formula	space group	case	theory	remark	result
h-BN	P6_3/mmc	complex of a nitrogen-on-boron antisite defect and an oxygen-on-nitrogen substitution, at the measured lattice, charge 0, spin 1/2, about Cs symmetry, nucleus: B with 3 N at 1.43 to 1.44 Å, 2.43 Å from the atom with the most spin, mean of 2 alike	DD-PBE0 on HSE06 geometries	-	isotropic ¹¹B hyperfine coupling a 12.8 MHz; axial ¹¹B hyperfine coupling b (A∥ = a + 2b) 2.75 MHz; quadrupole coupling eQVzz/h of ¹¹B 3.65 MHz; net spin on the atom (in its Voronoi cell) 0.020 electrons
Si2N2O	Cmc21	B on Si's site next to P on Si's site, charge +1, spin 1/2, about C1 symmetry, nucleus: B with 1 O at 1.43 Å and 3 N at 1.54 to 1.66 Å, part of the defect, 1.66 Å from the atom with the most spin	PBEsol on HSE06 geometries	not fully relaxed	isotropic ¹¹B hyperfine coupling a -11.4 MHz; axial ¹¹B hyperfine coupling b (A∥ = a + 2b) 1.22 MHz; quadrupole coupling eQVzz/h of ¹¹B -0.81 MHz; net spin on the atom (in its Voronoi cell) -0.008 electrons
diamond (C)	-	complex of a substitutional boron atom and a native carbon interstitial, charge 0, spin 1/2, about Cs symmetry, nucleus: B with 5 C at 1.54 to 1.89 Å, part of the defect, 1.54 Å from the atom with the most spin	HSE	in a test radical the isotropic part was over 25% off the all-electron value	isotropic ¹¹B hyperfine coupling a -16.5 MHz; axial ¹¹B hyperfine coupling b (A∥ = a + 2b) 2.15 MHz
B1 MgO	-	complex of a boron-on-magnesium substitution and a titanium-on-magnesium substitution, charge -1, spin 1, about Cs symmetry, nucleus: B with 1 O at 1.35 Å, 1 Ti at 2.17 Å and 2 Mg at 2.51 Å, part of the defect, 2.17 Å from the atom with the most spin	DD-PBE0 on HSE06 geometries	-	isotropic ¹¹B hyperfine coupling a 97.7 MHz; axial ¹¹B hyperfine coupling b (A∥ = a + 2b) 14.3 MHz; net spin on the atom (in its Voronoi cell) 0.363 electrons
zinc-blende SiC	-	complex of a boron-on-carbon substitution and a boron-on-carbon substitution, 3C polytype, charge +1, spin 1/2, about Cs symmetry, nucleus: B with 4 Si at 1.94 to 2.14 Å, part of the defect and with the most spin, mean of 2 alike	HSE	probably depends on the cell's size; in a test radical the isotropic part was over 25% off the all-electron value	isotropic ¹¹B hyperfine coupling a 7.70 MHz; axial ¹¹B hyperfine coupling b (A∥ = a + 2b) 9.84 MHz
hexagonal GaN	-	complex of a boron-on-gallium substitution and a beryllium-on-gallium substitution, charge 0, spin 1/2, about Cs symmetry, nucleus: B with 4 N at 1.60 to 1.67 Å, part of the defect, 1.6 Å from the atom with the most spin	PBEsol on HSE06 geometries	-	isotropic ¹¹B hyperfine coupling a -15.9 MHz; axial ¹¹B hyperfine coupling b (A∥ = a + 2b) 2.04 MHz; quadrupole coupling eQVzz/h of ¹¹B 0.30 MHz; net spin on the atom (in its Voronoi cell) -0.006 electrons
beta-Si3N4	-	complex of a boron-on-silicon substitution and a titanium-on-silicon substitution, charge 0, spin 1/2, about Cs symmetry, nucleus: B with 4 N at 1.57 to 1.63 Å, part of the defect, 1.63 Å from the atom with the most spin	HSE	in a test radical the isotropic part was over 25% off the all-electron value	isotropic ¹¹B hyperfine coupling a -16.6 MHz; axial ¹¹B hyperfine coupling b (A∥ = a + 2b) 2.00 MHz